Computed values

tetragonal LiZn₂GaAl (I-4m2, tetragonal) by DFT (PBEsol) (remark: without LO-TO splitting) → highest phonon wavenumber at q = 0 (without LO–TO splitting) 276 1/cm
Cu2AlBSe4 (I-4), +1.5% uniaxial strain along [001] by HSEsol (remark: without LO-TO splitting) → highest phonon wavenumber at q = 0 (without LO–TO splitting) 580 1/cm